First-principles data

r²SCAN predicts that CaY₂Pt₉ (#166) has a Vzz(Ca) of 3.80 ×10²¹ V/m², an EFG asymmetry parameter η at the Ca site of 0.00, an absolute value of the nuclear quadrupole coupling constant of calcium of 3.75 MHz, a highest nuclear quadrupole resonance frequency of calcium of 0.804 MHz, a Vzz(Y) of 2.15 ×10²¹ V/m² and an EFG asymmetry parameter η at the Y site of 0.00. r²SCAN predicts that Y2ZnGe3 (Pnma) has a Vzz(Zn) of 2.90 ×10²¹ V/m², an EFG asymmetry parameter η at the Zn site of 0.17, an absolute value of the nuclear quadrupole coupling constant of zinc of 8.55 MHz and a highest nuclear quadrupole resonance frequency of zinc of 2.55 MHz. r²SCAN gives HfZrPd (#123) a Vzz(Hf) of 9.95 ×10²¹ V/m², an EFG asymmetry parameter η at the Hf site of 0.00, an absolute value of the nuclear quadrupole coupling constant of hafnium of 811 MHz, a highest nuclear quadrupole resonance frequency of hafnium of 174 MHz, a Vzz(Zr) of 2.89 ×10²¹ V/m² and an EFG asymmetry parameter η at the Zr site of 0.00. r²SCAN predicts that CaLaPt₁₀Sb₂ (#148) has a Vzz(Ca) of 0.24 ×10²¹ V/m², an EFG asymmetry parameter η at the Ca site of 0.00, an absolute value of the nuclear quadrupole coupling constant of calcium of 0.241 MHz, a highest nuclear quadrupole resonance frequency of calcium of 0.052 MHz, a Vzz(La) of 8.98 ×10²¹ V/m² and an EFG asymmetry parameter η at the La site of 0.00. r²SCAN predicts that Ba₂Pd₄GaSn₃ (#115) has a Vzz(Ba) of -1.36 ×10²¹ V/m², an EFG asymmetry parameter η at the Ba site of 0.14, an absolute value of the nuclear quadrupole coupling constant of barium of 7.74 MHz, a highest nuclear quadrupole resonance frequency of barium of 3.88 MHz, a Vzz(Ga) of -0.23 ×10²¹ V/m² and an EFG asymmetry parameter η at the Ga site of 0.00. r2SCAN+rVV10 gives BiPt₂Te₂ (#194) a Vzz(Bi) of 29.7 ×10²¹ V/m², an EFG asymmetry parameter η at the Bi site of 0.00, an absolute value of the nuclear quadrupole coupling constant of bismuth of 303 MHz, a highest nuclear quadrupole resonance frequency of bismuth of 50.5 MHz, a Vzz(Te) of -6.38 ×10²¹ V/m² and an EFG asymmetry parameter η at the Te site of 0.00. r2SCAN+rVV10 gives LiPuZrSe₄ (#74) a Vzz(Li) of 0.01 ×10²¹ V/m², a Vzz(Zr) of -3.27 ×10²¹ V/m², an EFG asymmetry parameter η at the Zr site of 0.78, an absolute value of the nuclear quadrupole coupling constant of zirconium of 13.9 MHz and a highest nuclear quadrupole resonance frequency of zirconium of 3.82 MHz. r²SCAN predicts that β-Zn2P2O7 (C2/m) has a Vzz(Zn) of 7.12 ×10²¹ V/m², an EFG asymmetry parameter η at the Zn site of 0.04, an absolute value of the nuclear quadrupole coupling constant of zinc of 21.0 MHz, a highest nuclear quadrupole resonance frequency of zinc of 6.30 MHz, a Vzz(P) of 6.55 ×10²¹ V/m² and an EFG asymmetry parameter η at the P site of 0.01.